Simulation summary

r²SCAN+rVV10//rev-vdW-DF2 run on reaction MoO2Br2(g) + 1/2 chd(g) → Mo(s) + 1/3 C6H6(g) + CO2(g) + 2 HBr(g), chd: 1,3-cyclohexadiene (remark: this method missed its lab check, putting depositions too far uphill) finished: electronic reaction energy = 1.51 eV, reaction free energy with each gas at 1 bar (200 °C) = 0.24 eV, reaction free energy with each gas at 1 bar (300 °C) = 0.01 eV, reaction free energy with each gas at 1 bar (400 °C) = -0.21 eV